DFT results

With PBEsol, we obtain for the Pb_Zr defect (site 2 of 2) in rhombohedral Zr₂HfSrN₄ in R3m, no. 160 (substitution level 1/8) (remark: doubtful) a density of states N(E) averaged over approximately EF ± 0.4 eV of 0.256 states/eV per atom.
With mTASK, we obtain for the Pt_Au defect in rhombohedral AuLaS₂ in R3̄m, no. 166 (substitution level 1/7) a net magnetic moment of the simulation cell (spin only) of 1.001 Bohr magnetons and a largest atomic spin magnetic moment of 0.628 Bohr magnetons.
With LDA+U, we obtain for cubic NbCrBa₂O₆ in Fm3̄m, no. 225 (remark: not the ground state) a largest atomic spin magnetic moment of 2.795 Bohr magnetons.
With HSEsol+SOC, we obtain for a freestanding sheet of monoclinic TaInOBr₄ in C2, no. 5 (2-layer stack) a valence band maximum below the vacuum level of 6.57 eV.
With PET-OMat-S (machine-learned potential), we obtain for the Nb_In defect in cubic InPd₃ in Pm3̄m, no. 221 (substitution level 1/8) an energy of substitution of -0.53 eV.
Calculations on Ni4Au2Sn7 in C2/m with PBEsol (remark: without LO-TO splitting) yield a highest phonon wavenumber at q = 0 (without LO–TO splitting) of 231 1/cm.
With PBEsol, we obtain for trigonal CoRh in P3̄m1, no. 164 a formation energy per atom of 0.08 eV per atom.
With r2SCAN, we obtain for triclinic NiCu₅Pt in P1, no. 1 a density of 11.38 g/cc, an avg. NN distance rNN of 2.517 angstrom, a unit cell dimension a of 4.425 angstrom, a cell length b of 4.439 angstrom, a unit-cell edge length c of 4.452 angstrom and an average distance from Ni to its 12 nearest neighbors of 2.556 angstrom.
With r2SCAN+SOC, we obtain for a (100) slab of monoclinic AlGa₃Sc₂N₆ in C2/m, no. 12 (t_film = 13.6 Å) a γ_surf of 2.26 J/m^2.
With PBE0, we obtain for a neutral O vacancy (next to 1 Si) in Cd2SnSiO6 in R3 (40-atom cell) a calculated largest gap near EF of 2.913 eV and a calculated energy of the lowest unoccupied state relative to the highest occupied state of 2.913 eV.
With MACE-MPA-0 (machine-learned potential), we obtain for tetragonal Ni₆Ti₄ScMg in I4/mmm, no. 139 a highest Gamma-point phonon wavenumber of the calculated cell of 266.2 1/cm and an enthalpy of mixing ΔH_mix from the P4/mmm end members ScTi₂Ni₃ and MgTi₂Ni₃ of -7.827 meV/atom.
With PBEsol, we obtain for Al6N4AsP in Cm a directionally averaged hole effective mass (harmonic mean) of 0.985 m0, a shear modulus (VRH average) of 76.50 GPa, a modulus of elasticity (Hill average) of 195.7 GPa, a highest Gamma-point phonon wavenumber of the calculated cell of 674.8 1/cm, an enthalpy of mixing ΔH_mix from the Cmc21 end members Al₃N₂P and Al₃N₂As of 1.642 meV/atom and a VRH Poisson's ratio of 0.279.
With SevenNet-l3i5 (machine-learned potential), we obtain for tetragonal Pb₂AcNaS₄ in I4̄m2, no. 119 a compression modulus of 48 GPa.
With r2SCAN, we obtain for the Ta_Nb defect in hexagonal AlNbZrC in P6₃mc, no. 186 (substitution level 1/8) a unit cell dimension a of 3.191 angstrom, a unit-cell edge length c of 14.33 angstrom, a mean distance between the dopant and its 3 nearest neighbours of 2.179 angstrom and a relative variation of the volume per atom of -0.134 %.
Calculations on Ag substituting for Y in Y3ScO6 in R-3 (1 in 12) with r2SCAN yield an energy of substitution of 10.77 eV.
With PET-OMAD-S (machine-learned potential), we obtain for tetragonal Ca₃PBrCl₂ in P4/mmm, no. 123 a shear modulus (VRH average) of 29.16 GPa, a modulus of elasticity (Hill average) of 71.61 GPa, a highest Gamma-point phonon wavenumber of the calculated cell of 282.0 1/cm, an enthalpy of mixing ΔH_mix from the Pm3̄m end members Ca₃PBr₃ and Ca₃PCl₃ of 4.313 meV/atom, a VRH Poisson's ratio of 0.228 and a polycrystalline longitudinal elastic wave velocity vl of 5.500 km s⁻¹.
Calculations on the (010) surface of Cu2V2O7 in Fdd2 (5.1 Å film) with HISS (remark: not the ground state) yield a valence band maximum below the vacuum level of 8.93 eV.
With PBEsol, we obtain for a film with its surfaces parallel to the (100) planes of Ga₃Pd (thickness t ≈ 8 Å) (remark: doubtful) a density of states N(E) averaged over approximately EF ± 0.2 eV of 0.355 states/eV per atom.
Calculations on a (010) slab of monoclinic UNa₂O₃ in C2/m, no. 12 (t_film = 5.1 Å) with HISS yield a calculated energy band gap of 1.20 eV.
With HSE06, we obtain for the neutral V_O defect in rhombohedral SnMgC₂O₆ in R3̄, no. 148 (cell size N_atoms = 40) a calculated largest gap near EF of 3.804 eV and a calculated energy of the lowest unoccupied state relative to the highest occupied state of 3.804 eV.
With vdW-DF, we obtain for the neutral V_Y defect (3-fold site) in rhombohedral GaY₈Te₄S₃ in R3̄m, no. 166 (cell size N_atoms = 32) a density of states N(E) averaged over approximately EF ± 0.4 eV of 0.383 states/eV per atom.
Calculations on orthorhombic Re₃Ti₅ in Pmm2, no. 25 with r2SCAN+SOC yield a density of states N(E) averaged over approximately EF ± 0.4 eV of 1.126 states/eV per atom.
Calculations on Ni substituting for Si (9-fold site) in Ta5Si3 in Fmmm (1 in 12) with r2SCAN yield a unit cell dimension a of 9.210 angstrom, a cell length b of 9.208 angstrom, a unit-cell edge length c of 11.90 angstrom, a mean distance between the dopant and its 9 nearest neighbours of 2.561 angstrom and a relative variation of the volume per atom of -0.121 %.
Calculations on the (10-10) surface of TiPd7Cu4 in P-3m1 (7.4 Å film) with HSE06 yield a calculated energy band gap of 0.00 eV.